Calculated properties

r²SCAN gives an interstitial He atom in orthorhombic hafnium(IV) oxide (HfO2) in Pca21 (in the lowest form on its migration path) (remark: a rival form or path lies close; not checked against measurements) a lowest principal value of the force dipole tensor at defect charge q = 0 (positive when it dilates the crystal) of 4.4 eV, a second-largest principal component of the elastic dipole tensor for charge state 0 (positive if the defect expands the lattice) of 6.0 eV and a maximum eigenvalue of the elastic dipole tensor Pij for q = 0 (positive = expansive) of 8.1 eV.